Calculated properties

Within ωB97M-V//ωB97X-D3(BJ), the gas-phase ligand exchange via proton transfer Zn(C$_{2}$H$_{5}$)$_{2}$ + HN(CH$_{3}$)$_{2}$ → Zn(N(CH$_{3}$)$_{2}$)(C$_{2}$H$_{5}$) + C$_{2}$H$_{6}$ (remark: this method missed its lab check on activation energies) is found to have an activation enthalpy ΔH‡ at 298 K for the singlet pathway from isolated reactants of 92.2 kJ/mol.
Within PBE0-D3(BJ), the gas-phase reaction SnEt → Sn + Et (remark: spin-orbit coupling is treated only roughly) is found to have a bond dissociation enthalpy, ΔH_298 of 170.7 kJ/mol and an entropy of reaction at 298 K and 1 bar of 115 J/(mol K).
Al(N(CH3)2)(Me-amd) adsorbed on Al/Co-terminated CoAl(110) (Me-amd: N,N'-dimethylacetamidinate) was studied in optB88-vdW//rev-vdW-DF2 (remark: the same calculation in rev-vdW-DF2 missed its lab check), where its formation energy (reference phases: Al(s), CH$_{4}$(g), NH$_{3}$(g), H$_{2}$(g)) equals 2.25 eV.
MoCl5 adsorbed on a full inhibitor layer of isopropanol (bound by iPrOH → C3H7O* + ½ H2; 3.9 per nm²) on bare Mo(110) (1.54 nm² cell) was studied in r2SCAN+rVV10 (remark: the inhibitors move aside, over an unknown barrier), where its nearest-neighbor distance from the molecule's Cl to surface Mo equals 2.47 Å, its shortest Mo–Mo distance between the molecule and the surface equals 2.57 Å, its Δz of the precursor's Mo from the undisturbed layer's top heavy atom, positive above it equals -1.6 Å and its adsorbate net charge from Bader analysis equals -2.33 e.
an isolated Mg⁰–Hf⁰ atom pair (for the lowest-energy unrestricted determinant found) was studied in scalar-relativistic ωB97M-V (remark: unlike r2SCAN's), where its 2M_S at R = 0.3 Å equals 0.00, its 2M_S at R = 1.4 Å equals 0.00, its 2M_S at R = 1.8 Å equals 2, its 2M_S at R = 2 Å equals 2 and its 2M_S at R = 2.2 Å equals 2.
Within ωB97X-D3(BJ), the gas-phase reaction SiCl(CH3)3 + Si(OH)3(Si(OH)3) → Si(CH3)3(Si(OH)3) + SiCl(OH)3 (second reactant: a molecular model of an oxygen vacancy, which is an Si-Si bond; surface modeled: silica) is found to have a ΔS$_{rxn}$ at 298 K and 1 bar of 25.9 J/(mol K) and a ΔZPE of reaction of -2.5 kJ/mol.
Within HSE06, monoclinic (P21/c) HfO2 with Dy on 18.8% of the cation sites and compensating vacancies on 4.69% of the O sites (stress-free, one quasi-random Hf26Dy6O61 cell) (remark: not checked against measurements) is found to have a minimum pseudocubic lattice parameter of 5.203 Å, a second-longest pseudocubic lattice parameter of 5.212 Å and a longest pseudocubic axis of 5.343 Å.
Within r2SCAN+rVV10, antipolar orthorhombic Pbca ZrO$_{2}$ with a silicon cation fraction of 6.25% (in-plane lattice fixed to the polar phase's (001) plane at -2% biaxial strain, most stable orientation of this phase, one Zr$_{30}$Si$_{2}$O$_{64}$ special quasirandom structure) (remark: not checked against measurements) is found to have a total energy difference with respect to the Pca2_1 ferroelectric film of -3.6 meV per formula unit.
Within r2SCAN, the asymmetric 50.1° grain boundary (2 -3 0)/(-2 8 -7) (Σ39) in CsCl-type NiAl is found to have a maximum interstitial hole radius, hole centre to nearest atom centre of 2.05 Å.
gaseous W(PH3) (name: (phosphine)tungsten) was studied in ωB97M-V//ωB97X-D3(BJ) (remark: a ground state's spin is unsure), where its W 6s character of the vertically ionized orbital equals 84 %, its W 5d character of the vertically ionized orbital equals 6 %, its residual weight of the vertically ionized orbital after projecting out the occupied free-atom shells equals 5 % and its root-mean-square (RMS) radius of the orbital from which the electron is removed in vertical ionization equals 2.1 Å.
The reaction Si-O + HF → Si-F + H-O of one molecule with one Si-O bond in SiOCN (amorphous, 11 at% H, model formula Si$_{40}$O$_{40}$N$_{18}$C$_{10}$H$_{14}$) (one scissile bond of 1.63 Å selected for a low-lying transition state, with 4 O around the target Si and 2 Si around the leaving O, whose other bond is at 144° to it) was studied in transition-state theory on r2SCAN+rVV10 (remark: not checked against measurements; the glass is a bond-switching model; may be several orders of magnitude too high; no tunnelling or back reaction), where its log₁₀ k (k in s⁻¹, from the reactant complex, 25 °C) equals -0.2 and its log10 of the reaction rate per bond in s⁻¹ at 25 °C, in equilibrium with the gas at 1 bar equals -0.2.
Within HISS, Hg on Ga's site in InGaZnO4 (P2/m) (with its cations ordered, net spin 1 μB at charge 0 and 0 μB at charge -1) (remark: such values missed their lab check) is found to have a Franck–Condon energy E$_{FC}$ in final charge state 0, from the ground-state geometry of initial charge state -1 of 0.89 eV, a S (q = 0, from the q = -1 geometry) of 23, an effective phonon energy ħΩ in charge state 0, along the 0/-1 configuration coordinate of 33 meV, a Franck–Condon energy E$_{FC}$ in final charge state -1, from the ground-state geometry of initial charge state 0 of 0.97 eV, a S (q = -1, from the q = 0 geometry) of 27 and an effective phonon energy ħΩ in charge state -1, along the 0/-1 configuration coordinate of 30 meV.